DFT results

We ran RPBE ΔSCF on r2SCAN+rVV10 geometries on a surface W atom (bonded to 10 W, and to Br of the adsorbate; level with the adsorbate-free surface's top heavy atom; one of 6 alike) beside reacted Br2 (split into 2 × Br (on W)) on bare W(110) (coverage 0.88 per nm²) (remark: its lab check passed, but had no case like this; other products may be lower) and found that its W 4f7/2 binding energy (referenced to the Fermi level, calibrated to one measured line) is 31.24 eV and its tungsten 4f7/2 core-electron binding energy shift (ΔCEBE) from the same level in the substrate is -0.15 eV.